DFT results

* Sc₂BiF₃ (space group Cmcm, orthorhombic): r2SCAN+rVV10 net magnetic moment μ 0.00 Bohr magnetons per atom